DFT results

Q: What does PBEsol give for lanthanum yttrium aluminum oxide (LaYAl2O6) in R32 (+1.2% axial strain in the [11-20] direction)?
A: The long-wavelength index of refraction (isotropic average) is 2.125.